1. Ta4CSe5 in C2/m: r²SCAN Fermi-level DOS projected onto Ta 5d orbitals (per eV per Ta atom) 0.37, Fermi-level DOS projected onto C 2p orbitals (per eV per C atom) 0.028, Fermi-level DOS projected onto Se 4p orbitals (per eV per Se atom) 0.089
2. BaAg3Ge in I4mm: r²SCAN density of states at the Fermi level 0.38 per eV per atom
3. Hf3MoRu2 in P4/mmm: r²SCAN (remark: metallic, and in good metals electrons carry most of the heat) Wiedemann–Franz estimate of κe at T = 300 K 54 W/m·K, Pugh's ratio B/G 2.20, longitudinal speed of sound 4.84 km/s, transverse acoustic velocity 2.57 km/s, average sound velocity 2.88 km/s, TD 331 K, κ_min 0.83 W/m·K
4. BaSr3Cu4 in P3m1: r2SCAN+rVV10 principal component of the electric field gradient at the barium site -7.17 ×10²¹ V/m², ηQ(Ba) 0.00, modulus of the barium nuclear quadrupole coupling e²Qq/h 40.9 MHz, highest Ba NQR frequency 20.5 MHz